{"formula": "Co3Ag (100)", "sg": "I4/mmm, #139", "case": "thickness t = 7.4 Å", "xc": "DFT (PBE)", "net spin moment [μB per atom]": 1.3}